Calculated properties

According to HSE12s, Ti substituting for Hf (site 2 of 2) in Hf4ZnGeC2 (space group P-6m2) (1 in 16) has an average DOS within approximately ±0.4 eV of the Fermi level of 0.317 states/eV per atom.
At the r2SCAN+SOC level, a sodium substitutional on aluminum (11-fold site) in Al3Cu2 (space group #164) (sublattice concentration 1/27) shows an average DOS within approximately ±0.4 eV of the Fermi level of 0.233 states/eV per atom.
At the DFT-PBEsol level, a platinum substitutional on nickel in C15 Ni2Ce (sublattice concentration 1/16) shows an average DOS within approximately ±0.4 eV of the Fermi level of 2.195 states/eV per atom.
According to DFT-PBEsol, neutral antisite germanium on the arsenic sublattice in La4GeAsS2 (space group #10) (simulation box of 32 atoms) has an average DOS within approximately ±0.4 eV of the Fermi level of 0.333 states/eV per atom.
According to DFT-HSE06, Ta3Hf2Ge4 (space group #14) has an average DOS within approximately ±0.4 eV of the Fermi level of 0.300 states/eV per atom.
At the DFT-HSE06 level, a silver substitutional on platinum (site 2 of 4) in PdPt9Ti2 (space group #123) (sublattice concentration 1/18) shows an average DOS within approximately ±0.4 eV of the Fermi level of 0.487 states/eV per atom.
At the r2SCAN+rVV10 level, Au substituting for Cu in Mg6Pd2Cu (space group P-3m1) (1 in 4) shows an average DOS within approximately ±0.4 eV of the Fermi level of 0.311 states/eV per atom.
At the DFT-PBEsol level, Mo3NbN4 (space group #156) shows an average DOS within approximately ±0.4 eV of the Fermi level of 0.361 states/eV per atom.
At the HSE06+D3(BJ) level, a magnesium substitutional on niobium in 1T-NbS2 (space group #164) (with 25% magnesium) shows an average DOS within approximately ±0.4 eV of the Fermi level of 0.235 states/eV per atom.
According to MS1, a neutral nitrogen interstitial defect in Au5SiSb (space group #123) (simulation box of 28 atoms) has an average DOS within approximately ±0.4 eV of the Fermi level of 0.291 states/eV per atom.
According to mBEEF, Au substituting for Ag in Ru6CoAg (space group P4/mmm) (1 in 4) has an average DOS within approximately ±0.4 eV of the Fermi level of 1.159 states/eV per atom.
At the DFT-PBEsol level, Pt4Y2Sr3 (space group #12) shows an average DOS within approximately ±0.4 eV of the Fermi level of 0.566 states/eV per atom.
According to DFT (LDA), S substituting for C (site 6 of 6) in Ge3Si5C6 (space group P1) (1 in 12) has an average DOS within approximately ±0.4 eV of the Fermi level of 0.153 states/eV per atom.
At the DFT-r2SCAN level, a bromine substitutional on chlorine (3-fold site) in W2K4OCl10 (space group #69) (sublattice concentration 1/20) shows an average DOS within approximately ±0.4 eV of the Fermi level of 0.620 states/eV per atom.
At the HSE12s level, VZr2Ge6 (space group #21) shows an average DOS within approximately ±0.4 eV of the Fermi level of 0.311 states/eV per atom.
At the r2SCAN+rVV10 level, a rhodium substitutional on nickel in CsCl-type MnNi (sublattice concentration 1/16) shows an average DOS within approximately ±0.4 eV of the Fermi level of 0.440 states/eV per atom, a spin polarization around the Fermi energy of -27.22 %, a total spin moment ms of the cell of 76.42 Bohr magnetons and a largest atomic spin magnetic moment of 3.866 Bohr magnetons.